DFT results

formula & symmetry & system & method & remark & result & observed \\
\hline
SiGe₂N₄ & Imma, orthorhombic & - & GGA-PBEsol & - & formation energy per atom -0.47 eV per atom & - \\
Ti₃Pd₅ & P4/mmm, tetragonal & (1 1 0) slab, 4.7 Å thin film & GGA-PBE & - & vacuum work function 4.36 eV & - \\
ordered In₀.₅Ga₀.₅Se & P-6m2, hexagonal & - & PBE+D3(BJ) & - & a-axis length 3.898 Å; c-axis lattice parameter 16.27 Å & - \\
Si₂CGe & Pmn2₁, orthorhombic & (1 0 0) slab, 9.7 Å thin film & GGA-PBEsol & - & surface energy 0.71 J m-2 & - \\
TiGeO₄ & Cmmm, orthorhombic & (0 1 0) slab, 16.3 Å thin film & vdW-DF2 & - & theoretical lowest direct bandgap 0.936 eV & - \\
HfSiO₄ & P-42₁m, tetragonal & - & HSE & - & theoretical VBM–CBM gap 4.87 eV & HfSiO4 (amorphous): band gap = 6.0 eV \\
Co₃PdGeSi₃ & R3, rhombohedral & Sb_Ge defect, 1 in every 4 substituted & GGA-PBEsol & - & electronic density of states near the Fermi level (within about 0.4 eV) 0.406 states/eV per atom & - \\
TiNiGeSi & Pmn2₁, orthorhombic & - & BLYP & doubtful: it includes the strain energy of another functional's geometry & formation energy per atom -0.16 eV per atom & - \\